Simulation summary

| Formula | Symmetry | Method | Remark | Calculated band-gap energy [eV] | expt. |
|---|---|---|---|---|---|
| rhombohedral ZrNb3O6 | #148 | GW (G0W0@r²SCAN) | - | 1.95 | - |
| trigonal Ta6C5 | #151 | DFT-r2SCAN | - | 0.00 | - |
| tetragonal Co2PtAl3 | #123 | DFT-r2SCAN | - | 0.00 | - |
| orthorhombic KCaP3O9 | #62 | DFT-HSE06 | - | 7.15 | - |
| huntite-type YFe3(BO3)4 | R32 | DFT-HSE06 | - | 3.78 | - |
| orthorhombic FrAgF5 | #71 | DFT-r2SCAN | - | 0.15 | - |
| AuIn | P63/mmc | DFT-HSE06 | - | 0.00 | AuIn (phase not stated): band gap = 0 eV (a metal, no gap) |
| triclinic C20H12AgN3O3 | #2 | r²SCAN+rVV10 | - | 2.14 | - |
| monoclinic Ba4As2ICl | #10 | r²SCAN+rVV10 | - | 1.25 | - |
| Tl2Cd2TeO6 | C2/m | DFT-HSE06 | - | 2.14 | - |
| Rb2USi4O12 | P-1 | DFT-r2SCAN | - | 2.87 | - |
| C6H12Br2N4NiO2 | P21/c | DFT-HSE06 | - | 4.53 | - |
| ReAlSi | P4/nmm | DFT-HSE06 | - | 1.02 | - |
| monoclinic K2Pu3O6 | #12 | DFT-r2SCAN | - | 0.00 | - |
| SrHClF2 | P21/m | DFT-HSE06 | - | 7.05 | - |
| triclinic RbLaGe2Cl8 | #2 | DFT-HSE06 | - | 4.46 | - |
| monoclinic Cs2Pm2HfTe6 | #12 | DFT-HSE06 | 4f levels left out | 1.51 | - |
| C10H18N8NiO2 | P-1 | DFT-HSE06 | - | 2.95 | - |
| orthorhombic C10H8N6Se2Zn | #64 | r²SCAN+rVV10 | - | 2.23 | - |
| monoclinic Y2FeSn2 | #12 | DFT-HSE06 | - | 0.00 | - |
| monoclinic Mg2AlGe | #11 | DFT-r2SCAN | - | 0.00 | - |
| trigonal RbKAg2Po2 | #164 | r²SCAN+rVV10 | - | 0.10 | - |
| monoclinic Rb3Bi2NpS6 | #12 | DFT-HSE06 | - | 2.06 | - |
| orthorhombic K5I4Cl | #71 | DFT-HSE06 | - | 4.98 | - |
| rhombohedral CsIClF | #160 | DFT-HSE06 | - | 3.71 | - |
| K4Ba2SnP4 | Cc | r²SCAN+rVV10 | - | 1.04 | - |
| SnSiS3 | P21/c | DFT-HSE06 | - | 2.49 | - |
| tetragonal CsYSe4 | #125 | DFT-HSE06 | - | 1.26 | - |
| monoclinic La6As2P3Te | #12 | r²SCAN+rVV10 | - | 0.00 | - |
| cation-ordered orthorhombic ZnTiN2 | - | DFT-HSE06 | - | 3.54 | - |
| orthorhombic MgZrN2 | #62 | DFT-HSE06 | - | 2.42 | - |
| RbCuCl2F | I4/mcm | DFT-HSE06 | - | 3.42 | - |